Calculated properties

We ran binary-encounter-Bethe (BEB) theory on Hartree-Fock orbitals with an ωB97M-V threshold on gaseous InCl(NH2)2 (name: diamidochloroindium) (remark: not checked against measurements) and found that its maximum total EI cross section is 11.9 Å² and its electron energy at which the ionization cross section peaks is 78 eV. We ran binary-encounter-Bethe (BEB) theory on Hartree-Fock orbitals with an ωB97M-V threshold on gaseous RhCp(CO)(PF3) (name: carbonyl(cyclopentadienyl)(trifluorophosphine)rhodium) (remark: not checked against measurements; Hartree-Fock's electronic state may differ from DFT's) and found that its maximum total EI cross section is 22.3 Å² and its electron energy at which the ionization cross section peaks is 89 eV. We ran binary-encounter-Bethe (BEB) theory on Hartree-Fock orbitals with an ωB97M-V threshold on gaseous VCl3I (name: trichloroiodovanadium) (remark: not checked against measurements; its ionization threshold is unsure; Hartree-Fock's electronic state may differ from DFT's) and found that its maximum total EI cross section is 16.4 Å² and its electron energy at which the ionization cross section peaks is 68 eV. We ran binary-encounter-Bethe (BEB) theory on Hartree-Fock orbitals with an ωB97M-V threshold on gaseous FeH(CO)4 (name: tetracarbonylhydridoiron) (remark: not checked against measurements; its ionization threshold is unsure; Hartree-Fock's electronic state may differ from DFT's) and found that its maximum total EI cross section is 13.0 Å² and its electron energy at which the ionization cross section peaks is 105 eV.